Calculated properties

r2SCAN+SOC predicts that trigonal lithium radium gallium fluoride (LiRaGaF<sub>6</sub>) (P312) has a magnitude of the valence-band spin splitting of 34 meV and an energy separation of the spin-split conduction bands of 0.00 meV.
r2SCAN+SOC gives KInAs2O7 (P-1) a magnitude of the valence-band spin splitting of 0.00 meV, a coefficient α of the SOC-induced valence-band spin splitting of 0.00 eV Å, an energy separation of the spin-split conduction bands of 0.00 meV and a linear spin-splitting coefficient of the conduction band of 0.00 eV Å.
r2SCAN+SOC predicts that triclinic calcium mercury chloride (CaHg<sub>2</sub>Cl<sub>6</sub>) (P-1) has a magnitude of the valence-band spin splitting of 0.00 meV, a coefficient α of the SOC-induced valence-band spin splitting of 0.00 eV Å, an energy separation of the spin-split conduction bands of 0.00 meV and a linear spin-splitting coefficient of the conduction band of 0.00 eV Å.
r2SCAN+SOC predicts that triclinic Rb<sub>2</sub>TiSeS<sub>2</sub> (P-1) has a magnitude of the valence-band spin splitting of 0.00 meV, a coefficient α of the SOC-induced valence-band spin splitting of 0.00 eV Å, an energy separation of the spin-split conduction bands of 0.00 meV and a linear spin-splitting coefficient of the conduction band of 0.00 eV Å.
r2SCAN+SOC gives triclinic C<sub>9</sub>H<sub>6</sub>FeO<sub>8</sub> (P-1) a magnitude of the valence-band spin splitting of 0.00 meV, a coefficient α of the SOC-induced valence-band spin splitting of 0.00 eV Å, an energy separation of the spin-split conduction bands of 0.00 meV and a linear spin-splitting coefficient of the conduction band of 0.00 eV Å.
r2SCAN+SOC predicts that triclinic C<sub>24</sub>H<sub>22</sub>ClNO<sub>3</sub> (P1) has a magnitude of the valence-band spin splitting of 0.00 meV and an energy separation of the spin-split conduction bands of 0.00 meV.
r2SCAN+SOC gives tetragonal radium lead bromide (RaPbBr<sub>4</sub>) (P4/mmm) a magnitude of the valence-band spin splitting of 0.00 meV, a coefficient α of the SOC-induced valence-band spin splitting of 0.00 eV Å, an energy separation of the spin-split conduction bands of 0.00 meV and a linear spin-splitting coefficient of the conduction band of 0.00 eV Å.
r2SCAN+SOC predicts that monoclinic LiSrC<sub>3</sub>O<sub>3</sub>N<sub>3</sub> (C2/c) has a magnitude of the valence-band spin splitting of 0.00 meV, a coefficient α of the SOC-induced valence-band spin splitting of 0.00 eV Å, an energy separation of the spin-split conduction bands of 0.00 meV and a linear spin-splitting coefficient of the conduction band of 0.00 eV Å.
r2SCAN+SOC gives trigonal K<sub>3</sub>HBr<sub>2</sub> (P-3m1) a magnitude of the valence-band spin splitting of 0.00 meV, a coefficient α of the SOC-induced valence-band spin splitting of 0.00 eV Å, an energy separation of the spin-split conduction bands of 0.00 meV and a linear spin-splitting coefficient of the conduction band of 0.00 eV Å.
r2SCAN+SOC gives trigonal Nb<sub>3</sub>TeBr<sub>3</sub>Cl<sub>4</sub> (P3m1) a magnitude of the valence-band spin splitting of 0.00 meV and an energy separation of the spin-split conduction bands of 0.00 meV.
r2SCAN+SOC gives orthorhombic Zn₂CsAsH₂ (Cmcm, orthorhombic) a magnitude of the valence-band spin splitting of 0.00 meV, a coefficient α of the SOC-induced valence-band spin splitting of 0.00 eV Å, an energy separation of the spin-split conduction bands of 0.00 meV and a linear spin-splitting coefficient of the conduction band of 0.00 eV Å.
r2SCAN+SOC predicts that RbMg(CO3)F (P-62m) has a magnitude of the valence-band spin splitting of 0.00 meV and an energy separation of the spin-split conduction bands of 0.00 meV.